DFT results

We ran optB88-vdW//rev-vdW-DF2 on CH3N adsorbed on IrAl(110) exposing both Al and Ir atoms (remark: the same calculation in rev-vdW-DF2 missed its lab check) and found that its E_form (ref. CH4(g), NH3(g), H2(g)) is 0.63 eV. When the reaction [C2F3O2]* + HfCl4 → Cl* + [C2F3O2]HfCl3* at a full inhibitor layer of CF3COOH (bound by CF3COOH + OH* → C2O2F3* + H2O; 4.2 per nm²), less one molecule per cell, on amorphous HfO2 film surface with an areal OH density of 6.7/nm² (simulation cell cross-section 1.19 nm²) is calculated with HSE06-D3(BJ)//r2SCAN+rVV10 (remark: not checked against measurements; one patch of a glass that a learned potential made), the ΔE_rxn (separated reactants → adsorbed products) is -0.50 eV. We ran scalar-relativistic CCSD(T) on a two-atom system of uncharged Na and Ca in free space (lowest state found, referenced to the free atoms) (remark: not checked against measurements) and found that its interaction energy at a separation of 0.125 Å is 11012.3 eV, its interaction energy at a separation of 0.15 Å is 8050.0 eV, its interaction energy at a separation of 0.2 Å is 4656.5 eV, its interaction energy at a separation of 0.25 Å is 2918.8 eV, its interaction energy at a separation of 0.3 Å is 1962.5 eV and its interaction energy at a separation of 0.35 Å is 1401.5 eV. When a vacancy of B next to interstitial H in h-BN (P63/mmc) (at the measured lattice, charge 0, spin 1, about C2v symmetry, nucleus: N with 1 H at 1.02 Å and 2 B at 1.42 Å, 2.76 Å from the atom with the most spin) is calculated with r2SCAN on HSE06 geometries (remark: in a test radical the isotropic part was over 25% off the all-electron value), the ¹⁴N isotropic hyperfine coupling constant is 7.25 MHz and the ¹⁴N dipolar HFCC A_dip (A∥ = A_iso + 2A_dip) is 2.38 MHz. We ran scalar-relativistic Hartree-Fock on a two-atom system of uncharged Sr and Sb in free space (lowest-energy spin-unrestricted solution found) (remark: unlike r2SCAN's) and found that its Nα − Nβ at R = 0.35 Å is 5, its Nα − Nβ at R = 0.45 Å is 5 and its Nα − Nβ at R = 2.6 Å is 3. We ran ωB97M-V//ωB97X-D3(BJ) on the reaction InH2(OH)(g) + e⁻ → InH2⁻(g) + OH(g) (remark: not checked against measurements) and found that its 0 K thermochemical limit for the reaction is 2.57 eV. When the reaction Ru(tmm)(CO)3 → Ru(tmm)(CO)2* + CO* (Ru(tmm)(CO)3 = tricarbonyl(trimethylenemethane)ruthenium) at a full inhibitor layer of trimethoxy(propyl)silane (bound by Si(nPr)(OMe)3 → SiC5H13O2* + CH2O* + ½ H2; 2.0 per nm²) on bare W(110) surface (supercell area 1.48 nm², p_gas = 10 Pa) is calculated with transition-state theory on r2SCAN+rVV10 (remark: not checked against measurements; a spectator ligand has slipped on or left its metal; from a constrained structure, not a true saddle; other bonds change too; the inhibitors move aside, over an unknown barrier; the product can fall back, so it assumes a further step that takes 1 s; the top may be a constrained point on the way into the layer; with estimated vibrations), the log10(r_net / s⁻¹) per site at 150 °C, competing reactions neglected is -13.1, the log10(r_net / s⁻¹) per site at 250 °C, competing reactions neglected is -12.5 and the log10(r_net / s⁻¹) per site at 350 °C, competing reactions neglected is -13.1. We ran B2GP-PLYP-D3(BJ)//ωB97X-D3(BJ) on F atom loss from gaseous C6F6 to form C6F5 (parent molecule: hexafluorobenzene) (remark: not checked against measurements) and found that its bond cleavage energy at 0 K is 5.21 eV.